Calculated properties

r²SCAN+rVV10 run on SiH₃Cl on amorphous Al₂O₃ with 7.2 OH/nm², non-dissociative adsorption, θ = 0.90 nm⁻² (remark: one small patch, and a learned potential made the glass; the surface is metastable, as it has a lower form; a bond of the surface opens) finished: net atoms-in-molecules (Bader) charge on the adsorbate = 0.02 e, ΔE_vac on adsorption = 0.24 eV
rev-vdW-DF2 run on BH₂(ads) on (CH₃)₃CN-precovered Mo(110) with a (CH₃)₃CN areal density of 2.9 × 10^14 cm⁻², lateral cell area: 1.75 nm² finished: net QTAIM charge on the adsorbate = -0.74 e, ΔΦ (after minus before adsorption) = 0.02 eV, highest adsorbate normal-mode frequency (harmonic approximation) = 2330 cm⁻¹
rev-vdW-DF2 run on CCH₂CHC adsorbed on the Ir(111) surface finished: net QTAIM charge on the adsorbate = -0.54 e, ΔΦ_ads at an area of 1.03 nm² per adsorbate = -0.74 eV, highest adsorbate normal-mode frequency (harmonic approximation) = 3051 cm⁻¹
rev-vdW-DF2 run on atomic C adsorbate/Ru(101̄5) system finished: net QTAIM charge on the adsorbate = -0.73 e, ΔΦ_ads at an area of 1.35 nm² per adsorbate = 0.06 eV, highest adsorbate normal-mode frequency (harmonic approximation) = 511 cm⁻¹
r²SCAN+rVV10 run on GaCl₃ on α-quartz SiO₂(0001) with 9.7 geminal silanols per nm², non-dissociative adsorption, θ = 0.70 nm⁻² finished: net atoms-in-molecules (Bader) charge on the adsorbate = -0.06 e, ΔE_vac on adsorption = 0.54 eV
rev-vdW-DF2 run on Ni(dmap) adsorbed on Ni/Si-terminated NiSi(111), dmap: 1-dimethylamino-2-propoxide finished: net QTAIM charge on the adsorbate = -0.81 e, ΔΦ_ads at an area of 1.16 nm² per adsorbate = -1.14 eV, highest adsorbate normal-mode frequency (harmonic approximation) = 3044 cm⁻¹
r²SCAN+rVV10 run on Si(OEt)4 adsorbed on chlorinated monoclinic HfO2(-111), with 2.3 terminal Cl and 6.9 bridging Cl per nm², coverage 0.76 per nm², intact finished: net atoms-in-molecules (Bader) charge on the adsorbate = 0.01 e, ΔE_vac on adsorption = -0.18 eV
rev-vdW-DF2 run on CH2CHO adsorbed on W(110) finished: net QTAIM charge on the adsorbate = -1.10 e, ΔΦ_ads at an area of 1.14 nm² per adsorbate = -0.39 eV, highest adsorbate normal-mode frequency (harmonic approximation) = 3047 cm⁻¹
r²SCAN+rVV10 run on SiMe3(OH) adsorbed on Si(100)-(2×1), with one Cl on each dimer atom, non-dissociative adsorption, θ = 0.85 nm⁻² finished: net atoms-in-molecules (Bader) charge on the adsorbate = 0.00 e, ΔE_vac on adsorption = 0.02 eV
rev-vdW-DF2 run on CHNC(CH3)NC adsorbed on Co(0001) (remark: some starts fell apart, so it may be short-lived) finished: net QTAIM charge on the adsorbate = -0.94 e, ΔΦ_ads at an area of 0.85 nm² per adsorbate = -0.78 eV, highest adsorbate normal-mode frequency (harmonic approximation) = 3062 cm⁻¹
rev-vdW-DF2 run on RhCl adsorbed on Rh(111) with an O precoverage of 6.0 nm⁻², lateral cell area: 1.01 nm² finished: net QTAIM charge on the adsorbate = 0.09 e, ΔΦ (after minus before adsorption) = -0.33 eV, highest adsorbate normal-mode frequency (harmonic approximation) = 287 cm⁻¹
rev-vdW-DF2 run on Al(CH3)2Cl adsorbed on Al/Ni-terminated NiAl(110) precovered with 12.8 Al per nm², 0.94 nm² cell finished: net QTAIM charge on the adsorbate = -0.35 e, ΔΦ (after minus before adsorption) = 0.23 eV, highest adsorbate normal-mode frequency (harmonic approximation) = 3003 cm⁻¹
rev-vdW-DF2 run on Mo(N(CH3)2)3 adsorbed on Si-terminated tetragonal MoSi2(112) precovered with 15.7 Si per nm², 1.65 nm² cell (remark: the surface itself rearranges; an adsorbed state may be short-lived; the search may have missed a lower arrangement of the layer; the layer is metastable) finished: net QTAIM charge on the adsorbate = -1.61 e, ΔΦ (after minus before adsorption) = -1.20 eV, highest adsorbate normal-mode frequency (harmonic approximation) = 3047 cm⁻¹
r²SCAN+rVV10 run on Ge(100)-(2×1) with one H on each dimer atom and adsorbed SiF₄, non-dissociative adsorption, θ = 0.78 nm⁻² finished: net atoms-in-molecules (Bader) charge on the adsorbate = -0.05 e, ΔE_vac on adsorption = 0.05 eV